Calculations on interstitial Fe in 4H-SiC in P63mc (net spin 0 μB at charge +2 and 1 μB at charge +1, in a metastable form at charge +1) with HISS (remark: a lower electronic state was found; such values missed their lab check) yield a 0 K emission peak width (FWHM) for capture of a CBM electron by the +2 charge state of 0.43 eV and an emission linewidth at 0 K for hole capture by the +1 charge state of 0.45 eV.

With HSE06, we obtain for monoclinic Hf<sub>0.75</sub>Zr<sub>0.25</sub>O<sub>2</sub>, space group P21/c, doped with scandium (6.25% of cation sites) and containing 1.56% compensating oxygen vacancies (fully relaxed Hf<sub>23</sub>Zr<sub>7</sub>Sc<sub>2</sub>O<sub>63</sub> supercell, one special quasi-random structure) (remark: not checked against measurements) a shortest pseudocubic lattice parameter of 5.138 Å, a length of the middle pseudocubic axis of 5.174 Å and a longest cell edge in the pseudocubic setting of 5.303 Å.